Calculations on L12 Ag3Au(111) with r2SCAN meta-GGA yield an E_surf of 0.92 J/m2. Calculations on HfTaSi(001) (Pnma) with r2SCAN meta-GGA yield a work function φ of 4.06 eV. With DFT (PBEsol), we obtain for V3IrAl2(10-10) (P6/mmm) a work function φ of 4.42 eV. With the study of doping limits (r2SCAN+rVV10, against HSE06's band edges), we obtain for WMo2Te6 (Cmcm) a p-type doping limit above the VBM of -0.95 eV and a depth of the n-type pinning level below the bottom of the conduction band of -0.65 eV. With DFT (PBEsol), we obtain for Pt11Ge6 (Amm2) a density of 15.96 g/cm^3, a formation energy with respect to competing phases of 37 meV per atom and a total DOS at the Fermi energy of 0.21 per eV per atom. With r2SCAN+U+rVV10, we obtain for Cu2(HCO3)(NO3)3(100) (P21) an ionisation energy of 7.81 eV. Calculations on La2CoZnB (P4/nmm) with r2SCAN+rVV10 yield a bulk elastic modulus of 48 GPa. With DFT (PBEsol), we obtain for Ti2Al3 (C2/m) a bulk elastic modulus of 116 GPa. With r2SCAN meta-GGA, we obtain for Sn9As6OS2 (P31m) a magnetic moment per atom of 0.00 μB per atom. Calculations on SiN (Pnnm) with r2SCAN meta-GGA yield a bulk elastic modulus of 169 GPa. With r2SCAN+U, we obtain for Ag8Ru8O27 (P-4m2) a ΔEf of -0.63 eV per atom. With RPBE, we obtain for Ti2GeSi3 (C2) a N adsorption energy (RPBE) of -1.08 eV. Calculations on GdSc15O24 (R-3) with r2SCAN meta-GGA yield a theoretical electronic band gap of 4.27 eV. With r2SCAN meta-GGA, we obtain for Ni3TeO6 (Ia-3) a rigidity modulus of 80 GPa and an E-modulus of 208 GPa. Calculations on CuSc7Zr8N16 (P-3m1) with r2SCAN meta-GGA yield a formation energy with respect to competing phases of 30 meV per atom and a total DOS at the Fermi energy of 0.19 per eV per atom. With r2SCAN meta-GGA, we obtain for Ca3Pd4Pb13 (P42/mmc) a volume of 27.0 Å^3/atom.